compound & system & theory & Ge-Ge distance (bond to the leaving group) [Å] & magnitude of the imaginary frequency [cm-1] \\
\hline
second TS for breaking the Ge-Ge bond of GeH₂(GeH₃)-GeH₃ (model cluster for germanium) by OH⁻ in water & 6 further explicit waters, etchant at 1 mol/L, direct path with no adduct; at this point: H transfer & B3LYP-D4/C-PCM & 4.243 & 1288 \\